Simulation summary

Q: What does DFT-r2SCAN give for a La_Si center in silicon carbodiimide nitride (Si₂CN₄) in Aea2 (remark: this charge state isn't settled)?
A: The dNN(La–N) at q = +3 is 2.30 Å, the La displacement from the ideal lattice site, charge state +3 is 2.36 Å, the dNN(La–N) at q = 0 is 2.30 Å, the La displacement from the ideal lattice site, charge state 0 is 1.32 Å, the dNN(La–N) at q = -1 is 2.32 Å and the La displacement from the ideal lattice site, charge state -1 is 1.05 Å.